Relaxed structures from a DFT study of Zn on Ga's site at the threading edge (a-type) dislocation in GaN (P63mc)

They can include metastable forms and reference structures, such as a clean host or a free molecule. Learned potentials proposed many of the starting structures, and made any amorphous part.

The defect in the dipole's cell (Ga339N340Zn, charge -1), relaxed in r2SCAN:
680
Lattice="27.1054 0 -0.0001 1.511 27.6512 -0.0001 0 0 10.3674" pbc="T T T"
Ga 19.522 1.546 0
Ga 16.192 1.606 0.001
Ga 22.86 1.598 0.001
Ga 12.822 1.767 0.002
Ga 26.249 1.755 0.002
Ga 2.557 1.94 0.002
Ga 9.428 1.95 0.002
Ga 5.996 2.127 -0.001
Ga 17.884 4.287 0
Ga 21.163 4.275 -0.001
Ga 4.123 4.739 0.003
Ga 7.868 4.756 0.004
Ga 19.523 7.009 0
Ga 16.336 7.072 0
Ga 10.044 7.403 -0.001
Ga 17.975 9.804 0.002
Ga 21.075 9.77 0
Ga 24.166 9.85 0
Ga 14.912 9.943 0.003
Ga 27.195 10.047 0
Ga 11.898 10.133 0.004
Ga 8.97 10.418 -0.001
Ga 16.498 12.692 0.001
Ga 13.504 12.899 0.003
Ga 10.529 13.126 0.004
Ga 4.451 13.269 0.001
Ga 7.515 13.289 0.003
Ga 15.083 15.669 0.002
Ga 12.083 15.866 0.005
Ga 2.893 15.977 0.001
Ga 9.048 16.017 0.006
Ga 5.969 16.058 0.004
Ga 16.74 18.419 0.008
Ga 13.703 18.607 0.007
Ga 1.269 18.687 0.001
Ga 10.624 18.749 0.007
Ga 4.377 18.798 0.004
Ga 7.507 18.818 0.006
Ga 2.66 21.493 0
Ga 9.115 21.546 0.004
Ga 12.333 21.452 0.004
Ga 5.894 21.562 0.002
Ga 21.041 23.691 0.004
Ga 17.532 23.885 0.004
Ga 24.546 23.907 0.008
Ga 14.141 24.079 0.003
Ga 27.952 24.104 0
Ga 4.2 24.248 0.001
Ga 10.806 24.232 0.003
Ga 7.506 24.29 0.002
Ga 19.35 26.483 0.001
Ga 22.722 26.486 0
Ga 15.943 26.657 0.004
Ga 26.142 26.664 0.003
Ga 2.446 26.847 0.002
Ga 12.553 26.842 0.003
Ga 5.836 26.999 0.001
Ga 9.176 26.997 0.002
N 22.447 18.074 1.845
N 17.976 9.807 1.947
N 21.078 9.771 1.944
N 24.172 9.852 1.943
N 14.906 9.951 1.949
N 11.879 10.146 1.949
N 27.212 10.053 1.943
N 3.037 10.379 1.926
N 8.944 10.421 1.928
N 5.99 10.653 1.904
N 19.523 12.544 1.933
N 22.575 12.568 1.93
N 16.503 12.699 1.941
N 25.583 12.772 1.935
N 13.51 12.917 1.948
N 1.436 13.07 1.936
N 10.534 13.138 1.942
N 4.439 13.296 1.931
N 7.528 13.316 1.933
N 21.032 15.257 1.91
N 18.05 15.42 1.923
N 24.022 15.463 1.917
N 15.086 15.688 1.946
N 26.973 15.788 1.935
N 12.089 15.883 1.947
N 2.887 15.993 1.939
N 9.059 16.034 1.945
N 5.971 16.071 1.943
N 19.606 18.074 1.861
N 16.711 18.443 1.948
N 25.352 18.506 1.932
N 13.688 18.625 1.949
N 1.285 18.7 1.941
N 4.385 18.805 1.947
N 7.511 18.824 1.949
N 18.705 21.125 1.909
N 23.424 21.196 1.885
N 15.492 21.31 1.939
N 26.594 21.356 1.933
N 2.691 21.492 1.949
N 19.521 1.525 1.966
N 16.194 1.583 1.967
N 22.858 1.572 1.967
N 12.819 1.745 1.967
N 26.255 1.731 1.966
N 2.564 1.917 1.969
N 9.422 1.931 1.97
N 5.997 2.095 1.976
N 17.882 4.273 1.962
N 21.165 4.26 1.961
N 24.473 4.333 1.962
N 14.588 4.368 1.964
N 0.733 4.498 1.965
N 11.244 4.536 1.967
N 4.171 4.713 1.974
N 7.82 4.731 1.975
N 19.524 7.003 1.955
N 22.734 7.026 1.954
N 16.323 7.069 1.957
N 25.956 7.142 1.955
N 13.122 7.211 1.958
N 2.095 7.362 1.954
N 9.894 7.415 1.956
N 5.213 7.8 1.954
N 6.782 7.81 1.955
N 10.623 18.761 1.95
N 9.111 21.544 1.955
N 12.308 21.456 1.953
N 5.904 21.558 1.954
N 21.03 23.629 1.986
N 17.512 23.865 1.971
N 24.577 23.907 1.969
N 14.126 24.068 1.963
N 27.973 24.092 1.959
N 4.208 24.233 1.961
N 10.802 24.219 1.963
N 7.508 24.277 1.962
N 19.351 26.452 1.973
N 22.716 26.456 1.972
N 15.94 26.632 1.968
N 26.151 26.643 1.966
N 2.452 26.823 1.965
N 12.55 26.821 1.966
N 5.835 26.977 1.968
N 9.179 26.977 1.968
Ga 17.852 0.661 2.593
Ga 21.193 0.662 2.593
Ga 14.474 0.821 2.595
Ga 24.589 0.825 2.594
Ga 0.892 1.006 2.595
Ga 11.084 1.008 2.596
Ga 4.31 1.178 2.593
Ga 7.681 1.179 2.593
Ga 16.219 3.431 2.594
Ga 19.521 3.372 2.593
Ga 22.831 3.418 2.593
Ga 12.883 3.586 2.595
Ga 26.187 3.567 2.594
Ga 2.485 3.756 2.599
Ga 9.5 3.773 2.599
Ga 5.996 3.973 2.599
Ga 17.909 6.117 2.594
Ga 21.136 6.102 2.593
Ga 14.687 6.213 2.594
Ga 24.374 6.174 2.593
Ga 0.53 6.334 2.592
Ga 11.451 6.378 2.594
Ga 3.819 6.536 2.594
Ga 8.176 6.557 2.596
Ga 19.52 8.843 2.595
Ga 16.402 8.911 2.597
Ga 22.651 8.865 2.594
Ga 25.759 8.979 2.595
Ga 13.325 9.056 2.598
Ga 1.701 9.189 2.598
Ga 10.293 9.248 2.6
Ga 4.611 9.558 2.592
Ga 7.379 9.574 2.593
Ga 17.978 11.64 2.595
Ga 21.059 11.602 2.59
Ga 24.134 11.687 2.591
Ga 14.945 11.797 2.596
Ga 27.152 11.898 2.591
Ga 11.948 11.999 2.596
Ga 3.006 12.202 2.593
Ga 8.974 12.243 2.596
Ga 5.988 12.41 2.595
Ga 19.509 14.361 2.589
Ga 22.58 14.388 2.582
Ga 16.5 14.535 2.592
Ga 25.581 14.61 2.585
Ga 13.528 14.769 2.596
Ga 1.434 14.905 2.59
Ga 10.531 14.972 2.596
Ga 4.445 15.102 2.595
Ga 7.507 15.122 2.597
Ga 21.053 17.049 2.57
Ga 18.066 17.23 2.598
Ga 23.995 17.291 2.575
Ga 15.138 17.537 2.6
Ga 26.925 17.63 2.59
Ga 12.118 17.722 2.597
Ga 2.857 17.818 2.593
Ga 5.952 17.893 2.595
Ga 9.053 17.858 2.597
Ga 16.966 20.274 2.607
Ga 25.08 20.341 2.575
Ga 1.124 20.525 2.584
Ga 13.851 20.459 2.589
Ga 4.312 20.633 2.589
Ga 10.686 20.592 2.592
Ga 7.504 20.653 2.592
Ga 19.175 22.9 2.607
Ga 22.924 22.906 2.605
Ga 15.752 23.125 2.593
Ga 26.331 23.164 2.586
Ga 2.571 23.318 2.588
Ga 12.425 23.285 2.592
Ga 5.867 23.39 2.591
Ga 9.142 23.377 2.592
Ga 21.036 25.525 2.594
Ga 17.602 25.704 2.591
Ga 24.481 25.728 2.593
Ga 14.202 25.9 2.593
Ga 27.893 25.918 2.592
Ga 4.172 26.07 2.592
Ga 7.507 26.118 2.592
Ga 10.834 26.059 2.593
Ga 19.724 19.751 2.699
Zn 22.38 19.798 2.717
N 17.913 6.121 4.547
N 21.129 6.108 4.547
N 14.71 6.212 4.547
N 24.35 6.179 4.545
N 0.45 6.325 4.542
N 11.534 6.364 4.544
N 3.564 6.494 4.523
N 8.438 6.514 4.525
N 19.517 8.835 4.539
N 16.402 8.899 4.54
N 22.645 8.857 4.537
N 13.339 9.036 4.54
N 25.744 8.966 4.536
N 1.666 9.166 4.532
N 10.333 9.223 4.537
N 4.541 9.541 4.504
N 7.454 9.557 4.506
N 17.967 11.621 4.534
N 21.058 11.586 4.529
N 24.142 11.667 4.529
N 14.93 11.769 4.537
N 27.164 11.874 4.531
N 11.941 11.975 4.539
N 3.006 12.193 4.524
N 8.979 12.234 4.528
N 5.99 12.372 4.515
N 19.497 14.338 4.519
N 22.591 14.364 4.513
N 16.47 14.496 4.529
N 25.605 14.579 4.522
N 13.509 14.742 4.539
N 1.45 14.887 4.529
N 10.519 14.956 4.537
N 4.456 15.082 4.529
N 7.5 15.102 4.532
N 21.037 17.028 4.484
N 18.019 17.174 4.516
N 24.028 17.25 4.5
N 15.117 17.513 4.54
N 26.945 17.608 4.529
N 12.102 17.705 4.543
N 2.871 17.804 4.535
N 9.043 17.846 4.541
N 5.953 17.883 4.538
N 19.549 19.737 4.468
N 16.873 20.29 4.545
N 25.154 20.341 4.523
N 1.158 20.528 4.538
N 13.806 20.458 4.545
N 4.323 20.636 4.544
N 10.668 20.591 4.547
N 7.501 20.656 4.546
N 17.848 0.688 4.561
N 21.196 0.691 4.561
N 14.47 0.854 4.558
N 24.591 0.861 4.557
N 0.894 1.041 4.559
N 11.082 1.038 4.56
N 4.316 1.215 4.564
N 7.675 1.214 4.564
N 16.219 3.449 4.555
N 19.52 3.39 4.555
N 22.829 3.439 4.554
N 12.889 3.604 4.556
N 26.18 3.589 4.555
N 2.473 3.773 4.562
N 9.512 3.786 4.563
N 5.998 4.034 4.575
N 22.276 19.87 4.565
N 19.16 22.934 4.572
N 22.915 22.978 4.569
N 15.739 23.158 4.562
N 26.34 23.199 4.555
N 2.577 23.343 4.553
N 12.417 23.306 4.557
N 5.869 23.408 4.553
N 9.138 23.394 4.554
N 21.033 25.556 4.57
N 17.594 25.748 4.558
N 24.484 25.774 4.559
N 14.195 25.938 4.557
N 27.899 25.96 4.556
N 4.178 26.103 4.558
N 7.506 26.144 4.557
N 10.827 26.089 4.559
Ga 4.886 7.718 5.089
Ga 7.112 7.733 5.09
Ga 19.522 1.544 5.184
Ga 16.193 1.605 5.184
Ga 22.86 1.597 5.184
Ga 12.821 1.77 5.185
Ga 26.251 1.758 5.185
Ga 2.558 1.942 5.185
Ga 9.426 1.953 5.186
Ga 5.996 2.129 5.183
Ga 17.884 4.286 5.183
Ga 21.163 4.275 5.183
Ga 14.595 4.381 5.182
Ga 24.465 4.351 5.182
Ga 0.712 4.512 5.18
Ga 11.264 4.546 5.18
Ga 4.123 4.74 5.186
Ga 7.867 4.758 5.187
Ga 19.524 7.008 5.183
Ga 22.72 7.032 5.182
Ga 16.336 7.07 5.183
Ga 25.911 7.145 5.18
Ga 13.168 7.207 5.182
Ga 1.947 7.354 5.181
Ga 10.044 7.403 5.183
Ga 17.975 9.801 5.186
Ga 21.075 9.77 5.184
Ga 24.166 9.849 5.184
Ga 14.91 9.937 5.187
Ga 27.196 10.044 5.184
Ga 11.897 10.131 5.187
Ga 3.013 10.379 5.18
Ga 8.97 10.418 5.183
Ga 5.991 10.578 5.171
Ga 19.521 12.539 5.183
Ga 22.58 12.566 5.18
Ga 16.49 12.678 5.186
Ga 25.592 12.761 5.18
Ga 13.502 12.896 5.185
Ga 1.443 13.061 5.181
Ga 10.527 13.125 5.187
Ga 4.451 13.268 5.184
Ga 7.515 13.288 5.186
Ga 21.041 15.268 5.167
Ga 18.031 15.389 5.185
Ga 24.031 15.461 5.171
Ga 15.077 15.665 5.182
Ga 26.98 15.773 5.175
Ga 12.078 15.865 5.188
Ga 2.896 15.976 5.184
Ga 9.046 16.016 5.189
Ga 5.969 16.057 5.187
Ga 19.598 18.053 5.186
Ga 22.446 18.145 5.162
Ga 16.716 18.431 5.167
Ga 25.336 18.497 5.154
Ga 13.683 18.611 5.189
Ga 1.282 18.69 5.181
Ga 10.614 18.75 5.19
Ga 4.383 18.799 5.186
Ga 7.505 18.818 5.189
Ga 18.608 21.119 5.181
Ga 23.417 21.139 5.171
Ga 15.435 21.322 5.2
Ga 26.612 21.36 5.183
Ga 2.697 21.5 5.184
Ga 9.102 21.549 5.188
Ga 12.285 21.46 5.189
Ga 5.902 21.564 5.186
Ga 21.048 23.652 5.192
Ga 17.507 23.904 5.188
Ga 24.57 23.928 5.186
Ga 14.12 24.1 5.188
Ga 27.969 24.121 5.184
Ga 10.797 24.24 5.187
Ga 4.206 24.255 5.185
Ga 7.505 24.294 5.186
Ga 19.35 26.475 5.183
Ga 22.722 26.48 5.183
Ga 15.937 26.664 5.187
Ga 26.148 26.673 5.187
Ga 12.547 26.85 5.187
Ga 2.45 26.854 5.186
Ga 5.838 27.003 5.185
Ga 9.174 27.001 5.185
N 19.522 1.526 7.149
N 22.859 1.572 7.15
N 26.255 1.731 7.15
N 17.883 4.274 7.145
N 21.165 4.26 7.145
N 24.473 4.334 7.146
N 14.588 4.369 7.147
N 0.733 4.498 7.149
N 19.525 7.004 7.139
N 22.734 7.026 7.138
N 16.324 7.069 7.14
N 25.956 7.142 7.139
N 13.122 7.21 7.142
N 2.094 7.362 7.138
N 9.894 7.415 7.14
N 5.213 7.8 7.138
N 6.782 7.81 7.139
N 17.977 9.809 7.131
N 21.078 9.773 7.128
N 14.906 9.95 7.134
N 24.171 9.854 7.127
N 11.879 10.145 7.133
N 27.213 10.052 7.127
N 3.037 10.378 7.109
N 8.944 10.42 7.112
N 5.99 10.653 7.088
N 19.525 12.551 7.118
N 22.574 12.575 7.115
N 16.5 12.696 7.127
N 25.585 12.77 7.12
N 13.509 12.915 7.131
N 1.437 13.068 7.12
N 10.533 13.137 7.126
N 4.44 13.295 7.115
N 7.528 13.316 7.117
N 21.036 15.28 7.088
N 18.041 15.416 7.118
N 24.027 15.464 7.105
N 15.081 15.684 7.129
N 26.977 15.784 7.118
N 12.085 15.881 7.131
N 2.889 15.992 7.123
N 9.058 16.033 7.128
N 5.972 16.07 7.126
N 19.57 18.09 7.097
N 22.489 18.111 7.088
N 16.686 18.442 7.116
N 25.373 18.503 7.102
N 13.676 18.626 7.133
N 1.295 18.701 7.124
N 4.388 18.805 7.13
N 7.511 18.824 7.133
N 10.618 18.761 7.134
N 18.542 21.157 7.123
N 23.515 21.189 7.126
N 26.618 21.355 7.138
N 2.7 21.494 7.137
N 9.107 21.545 7.141
N 12.293 21.457 7.143
N 5.905 21.559 7.14
N 14.12 24.074 7.149
N 27.975 24.094 7.145
N 4.208 24.235 7.146
N 10.8 24.221 7.148
N 7.508 24.279 7.147
N 2.452 26.824 7.149
N 16.193 1.584 7.151
N 12.817 1.748 7.151
N 2.564 1.918 7.153
N 9.421 1.932 7.154
N 5.997 2.096 7.16
N 11.243 4.537 7.151
N 4.17 4.713 7.158
N 7.819 4.731 7.159
N 15.451 21.312 7.154
N 21.03 23.628 7.164
N 17.496 23.889 7.153
N 24.58 23.91 7.15
N 19.349 26.454 7.155
N 22.717 26.455 7.155
N 15.935 26.639 7.152
N 26.151 26.643 7.151
N 12.548 26.823 7.151
N 5.835 26.978 7.152
N 9.178 26.978 7.153
Ga 19.915 19.939 7.601
Ga 22.152 19.959 7.588
Ga 21.043 17.083 7.737
Ga 24.021 17.293 7.75
Ga 17.852 0.663 7.776
Ga 21.194 0.662 7.776
Ga 14.472 0.825 7.779
Ga 24.589 0.825 7.779
Ga 0.892 1.007 7.78
Ga 11.084 1.009 7.78
Ga 4.31 1.179 7.777
Ga 7.68 1.18 7.777
Ga 16.219 3.432 7.777
Ga 19.522 3.373 7.777
Ga 22.831 3.418 7.777
Ga 12.883 3.588 7.779
Ga 26.187 3.567 7.778
Ga 2.485 3.756 7.783
Ga 9.499 3.773 7.783
Ga 5.996 3.973 7.783
Ga 17.91 6.117 7.778
Ga 21.136 6.102 7.777
Ga 14.687 6.213 7.778
Ga 24.374 6.174 7.776
Ga 0.53 6.334 7.776
Ga 11.45 6.378 7.778
Ga 3.819 6.536 7.778
Ga 8.176 6.557 7.78
Ga 19.521 8.844 7.778
Ga 16.402 8.912 7.781
Ga 22.651 8.866 7.778
Ga 25.758 8.98 7.779
Ga 13.324 9.055 7.782
Ga 1.701 9.189 7.782
Ga 10.293 9.248 7.784
Ga 4.612 9.557 7.776
Ga 7.379 9.573 7.777
Ga 17.98 11.644 7.778
Ga 21.059 11.605 7.774
Ga 24.133 11.689 7.774
Ga 14.944 11.795 7.781
Ga 27.153 11.897 7.775
Ga 11.947 11.998 7.779
Ga 3.007 12.201 7.776
Ga 8.974 12.242 7.779
Ga 5.988 12.409 7.778
Ga 19.514 14.374 7.767
Ga 22.577 14.398 7.762
Ga 16.496 14.533 7.777
Ga 25.584 14.608 7.768
Ga 13.525 14.767 7.777
Ga 1.436 14.903 7.773
Ga 10.53 14.97 7.78
Ga 4.446 15.101 7.779
Ga 7.507 15.121 7.781
Ga 18.051 17.245 7.762
Ga 15.13 17.536 7.772
Ga 26.936 17.626 7.764
Ga 12.112 17.72 7.78
Ga 2.863 17.816 7.776
Ga 5.953 17.892 7.779
Ga 9.05 17.857 7.781
Ga 16.954 20.263 7.777
Ga 25.11 20.315 7.77
Ga 1.138 20.523 7.775
Ga 13.833 20.457 7.783
Ga 4.317 20.632 7.777
Ga 10.68 20.591 7.78
Ga 7.503 20.653 7.778
Ga 19.151 22.902 7.767
Ga 22.928 22.922 7.772
Ga 15.75 23.127 7.774
Ga 26.332 23.162 7.769
Ga 2.571 23.319 7.773
Ga 12.424 23.286 7.776
Ga 5.867 23.391 7.776
Ga 9.141 23.378 7.777
Ga 21.034 25.527 7.77
Ga 17.597 25.715 7.778
Ga 24.481 25.729 7.778
Ga 14.201 25.903 7.779
Ga 27.893 25.919 7.777
Ga 4.172 26.071 7.777
Ga 7.506 26.119 7.777
Ga 10.834 26.06 7.778
N 21.04 16.996 9.649
N 17.847 0.692 9.744
N 21.198 0.695 9.744
N 14.472 0.849 9.743
N 24.588 0.855 9.742
N 0.891 1.036 9.743
N 11.085 1.033 9.744
N 4.316 1.212 9.748
N 7.676 1.211 9.748
N 16.218 3.45 9.739
N 19.52 3.391 9.738
N 22.83 3.439 9.738
N 12.89 3.602 9.74
N 26.18 3.587 9.739
N 2.473 3.771 9.746
N 9.513 3.784 9.747
N 17.913 6.122 9.731
N 21.129 6.109 9.73
N 14.71 6.213 9.731
N 24.35 6.179 9.729
N 0.45 6.325 9.726
N 11.534 6.365 9.728
N 3.564 6.494 9.707
N 8.439 6.514 9.709
N 19.517 8.837 9.723
N 16.403 8.901 9.724
N 22.645 8.858 9.721
N 13.341 9.039 9.724
N 25.744 8.967 9.719
N 1.665 9.168 9.717
N 10.334 9.224 9.72
N 4.54 9.541 9.688
N 7.455 9.558 9.69
N 17.967 11.624 9.716
N 21.057 11.588 9.713
N 24.143 11.668 9.712
N 14.937 11.778 9.722
N 27.161 11.88 9.715
N 11.943 11.977 9.723
N 3.005 12.194 9.708
N 8.98 12.236 9.712
N 5.99 12.373 9.699
N 19.5 14.34 9.699
N 22.591 14.363 9.695
N 16.49 14.522 9.716
N 25.595 14.593 9.706
N 13.517 14.746 9.723
N 1.447 14.89 9.713
N 10.523 14.958 9.721
N 4.455 15.083 9.713
N 7.501 15.104 9.716
N 18.078 17.241 9.695
N 24.002 17.284 9.679
N 15.148 17.52 9.722
N 26.927 17.612 9.71
N 12.118 17.709 9.727
N 2.861 17.807 9.72
N 9.049 17.848 9.725
N 5.951 17.886 9.723
N 20.254 19.855 9.683
N 21.82 19.869 9.673
N 17.125 20.252 9.737
N 24.954 20.303 9.723
N 13.892 20.452 9.74
N 28.194 20.523 9.73
N 4.302 20.636 9.731
N 10.697 20.591 9.735
N 7.503 20.656 9.732
N 19.208 22.938 9.74
N 22.861 22.967 9.738
N 15.776 23.136 9.742
N 26.308 23.179 9.736
N 2.564 23.336 9.736
N 12.433 23.298 9.74
N 5.866 23.405 9.737
N 9.143 23.391 9.738
N 21.033 25.576 9.75
N 17.603 25.736 9.747
N 24.473 25.758 9.745
N 14.204 25.924 9.744
N 27.89 25.947 9.741
N 4.175 26.098 9.742
N 7.507 26.14 9.742
N 10.831 26.083 9.743
N 5.998 4.033 9.759
Ga 4.886 7.718 10.273
Ga 7.112 7.733 10.274
Ga 19.662 18.096 10.314
Ga 22.414 18.115 10.323
Ga 18.88 21.096 10.345
Ga 14.595 4.382 10.366
Ga 24.465 4.351 10.365
Ga 0.711 4.511 10.364
Ga 11.265 4.545 10.364
Ga 22.72 7.033 10.366
Ga 25.911 7.146 10.364
Ga 13.169 7.209 10.365
Ga 1.946 7.355 10.365
Ga 3.012 10.379 10.364
Ga 5.991 10.578 10.354
Ga 19.52 12.54 10.366
Ga 22.581 12.565 10.363
Ga 25.588 12.768 10.363
Ga 1.442 13.062 10.365
Ga 21.041 15.254 10.357
Ga 18.058 15.421 10.359
Ga 24.018 15.471 10.354
Ga 26.977 15.774 10.362
Ga 25.324 18.481 10.366
Ga 23.195 21.121 10.361
Ga 15.572 21.291 10.36
Ga 26.504 21.336 10.358
